DFT results

NbCu2 in I4/mmm, (100) surface, 8.1 Å thick film
functional: DFT-LDA
calculated VBM–CBM gap: 0.0 eV

Cd2Zn3S3Se2 in Imm2, (100) surface, 6.0 Å thick film
functional: r2SCAN meta-GGA
ionisation energy: 5.9 eV